Simulation summary

* MgZn5S4Te2 in No. 146: PET-OMat-S (machine-learned potential) volume 23.7 Å³/atom